Computed values

According to DD-PBE0 on HSE06 geometries, Al on Si's site next to N on O's site in alpha-quartz SiO2 [P3221] (charge 0, spin 1, about C1 symmetry, nucleus: O with 2 Si at 1.59 to 1.62 Å, 2.61 Å from the atom with the most spin) has an isotropic ¹⁷O hyperfine coupling a of -9.07 MHz, an axial ¹⁷O hyperfine coupling b (A∥ = a + 2b) of -2.41 MHz, a quadrupole coupling eQVzz/h of ¹⁷O of -5.26 MHz and a net spin on the atom (in its Voronoi cell) of 0.029 electrons.